{"formula": "BaScV2O8", "sg": "P-3m1", "xc": "r2SCAN", "5d-projected local density of states at the Fermi level per eV per barium atom": 0.026, "3d-projected local density of states at the Fermi level per eV per scandium atom": 0.030, "3d-projected local density of states at the Fermi level per eV per vanadium atom": 0.023, "2p-projected local density of states at the Fermi level per eV per oxygen atom": 0.67}
{"formula": "PdPtCu", "sg": "I4mm", "xc": "r2SCAN", "4d-projected local density of states at the Fermi level per eV per palladium atom": 1.28, "5d-projected local density of states at the Fermi level per eV per platinum atom": 1.34, "3d-projected local density of states at the Fermi level per eV per copper atom": 0.58}
{"formula": "RhIr2Pt", "sg": "P4mm", "xc": "r2SCAN", "4d-projected local density of states at the Fermi level per eV per rhodium atom": 1.09, "5d-projected local density of states at the Fermi level per eV per iridium atom": 0.92, "5d-projected local density of states at the Fermi level per eV per platinum atom": 0.79}
{"formula": "La4BiSbN", "sg": "Cmcm", "xc": "r²SCAN+rVV10", "5d-projected local density of states at the Fermi level per eV per lanthanum atom": 0.64, "4f-projected local density of states at the Fermi level per eV per lanthanum atom": 0.070, "6s-projected local density of states at the Fermi level per eV per bismuth atom": 0.005, "6p-projected local density of states at the Fermi level per eV per bismuth atom": 0.053, "5s-projected local density of states at the Fermi level per eV per antimony atom": 0.007, "5p-projected local density of states at the Fermi level per eV per antimony atom": 0.055}
{"formula": "LaGa4Al2", "sg": "Immm", "xc": "r2SCAN", "5d-projected local density of states at the Fermi level per eV per lanthanum atom": 0.22, "4f-projected local density of states at the Fermi level per eV per lanthanum atom": 0.055, "4s-projected local density of states at the Fermi level per eV per gallium atom": 0.019, "4p-projected local density of states at the Fermi level per eV per gallium atom": 0.077, "3p-projected local density of states at the Fermi level per eV per aluminum atom": 0.080}
{"formula": "Hf5Co2Ir", "sg": "I4/mcm", "xc": "r2SCAN", "5d-projected local density of states at the Fermi level per eV per hafnium atom": 0.74, "3d-projected local density of states at the Fermi level per eV per cobalt atom": 0.62, "5d-projected local density of states at the Fermi level per eV per iridium atom": 0.21}
{"formula": "Mg₂Pd₃Al", "sg": "Cmmm", "xc": "r2SCAN", "4d-projected local density of states at the Fermi level per eV per palladium atom": 0.23, "3p-projected local density of states at the Fermi level per eV per aluminum atom": 0.49}
{"formula": "Cu₅Zn", "sg": "C2/m", "xc": "r2SCAN", "3d-projected local density of states at the Fermi level per eV per copper atom": 0.095, "3d-projected local density of states at the Fermi level per eV per zinc atom": 0.008}
{"formula": "Ba₃Mg₂In", "sg": "Cmmm", "xc": "r2SCAN", "5d-projected local density of states at the Fermi level per eV per barium atom": 0.81, "5s-projected local density of states at the Fermi level per eV per indium atom": 0.035, "5p-projected local density of states at the Fermi level per eV per indium atom": 0.90}
{"formula": "Pt4GaAl", "sg": "Cmcm", "xc": "r2SCAN", "5d-projected local density of states at the Fermi level per eV per platinum atom": 0.36, "4s-projected local density of states at the Fermi level per eV per gallium atom": 0.084, "4p-projected local density of states at the Fermi level per eV per gallium atom": 0.20, "3p-projected local density of states at the Fermi level per eV per aluminum atom": 0.17}
{"formula": "Sc₄CBiSb", "sg": "Cmcm", "xc": "r2SCAN", "3d-projected local density of states at the Fermi level per eV per scandium atom": 1.12, "2p-projected local density of states at the Fermi level per eV per carbon atom": 0.071, "6s-projected local density of states at the Fermi level per eV per bismuth atom": 0.007, "6p-projected local density of states at the Fermi level per eV per bismuth atom": 0.069, "5s-projected local density of states at the Fermi level per eV per antimony atom": 0.007, "5p-projected local density of states at the Fermi level per eV per antimony atom": 0.069}
{"formula": "BaPtAl", "sg": "P4/nmm", "xc": "r²SCAN+rVV10", "5d-projected local density of states at the Fermi level per eV per barium atom": 0.72, "5d-projected local density of states at the Fermi level per eV per platinum atom": 0.25, "3p-projected local density of states at the Fermi level per eV per aluminum atom": 0.47}
{"formula": "PdAu₆Zn₂", "sg": "C2/m", "xc": "r2SCAN", "4d-projected local density of states at the Fermi level per eV per palladium atom": 0.20, "5d-projected local density of states at the Fermi level per eV per gold atom": 0.072, "3d-projected local density of states at the Fermi level per eV per zinc atom": 0.005}
{"formula": "TaPdAu", "sg": "Imm2", "xc": "r2SCAN", "5d-projected local density of states at the Fermi level per eV per tantalum atom": 0.74, "4d-projected local density of states at the Fermi level per eV per palladium atom": 0.21, "5d-projected local density of states at the Fermi level per eV per gold atom": 0.075}
{"formula": "Ag₈GaAl₂", "sg": "C2/m", "xc": "r2SCAN", "4d-projected local density of states at the Fermi level per eV per silver atom": 0.053, "4s-projected local density of states at the Fermi level per eV per gallium atom": 0.083, "4p-projected local density of states at the Fermi level per eV per gallium atom": 0.60, "3p-projected local density of states at the Fermi level per eV per aluminum atom": 0.45}
{"formula": "La₂Ru₂B₂C", "sg": "C2/m", "xc": "r2SCAN", "5d-projected local density of states at the Fermi level per eV per lanthanum atom": 0.61, "4f-projected local density of states at the Fermi level per eV per lanthanum atom": 0.069, "4d-projected local density of states at the Fermi level per eV per ruthenium atom": 0.49, "2p-projected local density of states at the Fermi level per eV per boron atom": 0.23, "2p-projected local density of states at the Fermi level per eV per carbon atom": 0.15}
{"formula": "V₃RhIr₂", "sg": "P4/mmm", "xc": "r2SCAN", "3d-projected local density of states at the Fermi level per eV per vanadium atom": 1.19, "4d-projected local density of states at the Fermi level per eV per rhodium atom": 0.37, "5d-projected local density of states at the Fermi level per eV per iridium atom": 0.36}
{"formula": "La₆IrIn₂", "sg": "P6̄2m", "xc": "r2SCAN", "5d-projected local density of states at the Fermi level per eV per lanthanum atom": 1.10, "4f-projected local density of states at the Fermi level per eV per lanthanum atom": 0.11, "5d-projected local density of states at the Fermi level per eV per iridium atom": 0.23, "5s-projected local density of states at the Fermi level per eV per indium atom": 0.046, "5p-projected local density of states at the Fermi level per eV per indium atom": 0.59}
{"formula": "NbPdCu", "sg": "P6̄m2", "xc": "r2SCAN", "4d-projected local density of states at the Fermi level per eV per niobium atom": 1.42, "4d-projected local density of states at the Fermi level per eV per palladium atom": 0.38, "3d-projected local density of states at the Fermi level per eV per copper atom": 0.12}
{"formula": "NbVSe₅", "sg": "P2₁/m", "xc": "r²SCAN+rVV10", "4d-projected local density of states at the Fermi level per eV per niobium atom": 0.49, "3d-projected local density of states at the Fermi level per eV per vanadium atom": 1.14, "4p-projected local density of states at the Fermi level per eV per selenium atom": 0.11}
{"formula": "PdPt₂Al₂", "sg": "P4/mbm", "xc": "r2SCAN", "4d-projected local density of states at the Fermi level per eV per palladium atom": 0.27, "5d-projected local density of states at the Fermi level per eV per platinum atom": 0.14, "3p-projected local density of states at the Fermi level per eV per aluminum atom": 0.27}
{"formula": "UCo", "sg": "I2₁3", "xc": "r2SCAN", "6d-projected local density of states at the Fermi level per eV per uranium atom": 0.14, "5f-projected local density of states at the Fermi level per eV per uranium atom": 1.17, "3d-projected local density of states at the Fermi level per eV per cobalt atom": 0.30}
{"formula": "Fe2HfSb", "sg": "Fm-3m", "xc": "r2SCAN", "3d-projected local density of states at the Fermi level per eV per iron atom": 0.41, "5d-projected local density of states at the Fermi level per eV per hafnium atom": 0.11, "5s-projected local density of states at the Fermi level per eV per antimony atom": 0.009, "5p-projected local density of states at the Fermi level per eV per antimony atom": 0.088}
{"formula": "YPtZn", "sg": "P6̄2m", "xc": "r2SCAN", "4d-projected local density of states at the Fermi level per eV per yttrium atom": 1.17, "5d-projected local density of states at the Fermi level per eV per platinum atom": 0.20, "3d-projected local density of states at the Fermi level per eV per zinc atom": 0.009}